Calculated properties

crystal  symmetry  case  method  result
VS2  P42/mnm  -  PBEsol+SOC  density of states within about 0.2 eV of the Fermi level 0.775 states/eV per atom
ScCdInO4  R3m  -  MACE-MPA-0 (machine-learned potential)  energy of formation -2.21 eV per atom
Ga2TeS2  I41md  -  PBEsol  static permittivity 9.6
TiAs (titanium arsenide)  P63/mmc  at 7.5 GPa  HSE03  volume 16.1 Å³ per atom